compound  space group  case  theory  largest local magnetic moment (spin contribution) [μB]
HfPt2S6  R-3  Bi substituting for Hf, 1 in 4  HLE17  0.106